DFT (PBEsol) run on orthorhombic Au2GaSn2 [Cmc21, No. 36] finished: ΔH_f = -0.15 eV/atom